Computed values

* SrCu4Al4 (space group I4/m): DFT-r2SCAN DOS at EF 0.18 per eV per atom
* Fe3Au2 (space group I4/mmm): DFT-r2SCAN DOS at EF 0.44 per eV per atom
* Cu4GaGe (space group Cmcm): DFT-r2SCAN DOS at EF 0.31 per eV per atom
* UPdSn (space group P63/mmc): DFT-r2SCAN DOS at EF 0.46 per eV per atom
* Ca4CuGa (space group I422): DFT-r2SCAN DOS at EF 0.83 per eV per atom
* YMg2Al2 (space group I4/mmm): DFT-r2SCAN DOS at EF 0.32 per eV per atom
* CuCo5Te8 (space group F-43m): DFT-r2SCAN DOS at EF 0.25 per eV per atom
* Mg2Ir2P (space group P4/mbm): DFT-r2SCAN DOS at EF 0.47 per eV per atom
* ZnGa4Bi (space group C2/m): DFT-r2SCAN DOS at EF 0.20 per eV per atom
* Ca3Pt3Zn (space group Cmcm): DFT-r2SCAN DOS at EF 0.34 per eV per atom
* NbCo3Ga2 (space group P4/mmm): DFT-r2SCAN DOS at EF 0.40 per eV per atom
* Ca3ScSn12 (space group P4/mmm): DFT-r2SCAN DOS at EF 0.32 per eV per atom
* Zr3NiIr2ZnGa2 (space group Amm2): DFT-r2SCAN DOS at EF 0.53 per eV per atom
* Zr5Pb3P (space group P63/mcm): DFT-r2SCAN DOS at EF 0.48 per eV per atom
* WPt6Ga (space group P4/mmm): DFT-r2SCAN DOS at EF 0.58 per eV per atom
* Nb10C7 (space group C2/m): DFT-r2SCAN DOS at EF 0.34 per eV per atom